DFT results

HSE06 run on HfHO (P4̄m2) finished: theoretical E_gap = 0.00 eV